Simulation summary

At the PBEsol level, the (100) facet of FeB-type zirconium monosilicide (10.4 Å slab) shows an average nearest-neighbour interatomic distance of 2.560 Å, a distance between the top and bottom atomic planes of the slab of 8.832 Å and a smallest interatomic separation of 2.428 Å.
According to PBEsol, a slab cut parallel to the (10-10) plane of zirconium (Zr) (thickness ≈ 11 Å, Ta substituted for the outermost Zr) has an average nearest-neighbour interatomic distance of 2.924 Å, a thickness d from the bottommost to the topmost atom of 8.251 Å and a nearest-neighbor distance between a substituted site and the rest of the film of 2.856 Å.
According to PBEsol, the (100) facet of rutile-type ruthenium(IV) oxide (8.9 Å slab) has an average nearest-neighbour interatomic distance of 1.911 Å, a distance between the top and bottom atomic planes of the slab of 8.637 Å and a smallest interatomic separation of 1.890 Å.
According to r²SCAN, the (100) facet of In5P2Sb3 (space group Imm2) (4.4 Å slab) has an average nearest-neighbour interatomic distance of 2.592 Å, a distance between the top and bottom atomic planes of the slab of 3.642 Å and a smallest interatomic separation of 2.491 Å.